DFT results

At the PBEsol on r²SCAN+rVV10 geometries level, perovskite BaTiO3 where K substitutes for 4 Ba and Ta substitutes for 4 Ti, per 8 formula units (Cc (No. 9), one stress-free SQS cell, pseudocubic setting with a ≤ b ≤ c) (remark: not checked against measurements) shows a ⟨Z*aa⟩ of Ba of 2.73 e, a mean barium dynamical effective charge along the b axis of 2.77 e, a Born effective charge along c averaged over all Ba ions of 2.77 e, a ⟨Z*aa⟩ of K of 1.17 e, a mean potassium dynamical effective charge along the b axis of 1.18 e and a Born effective charge along c averaged over all K ions of 1.18 e.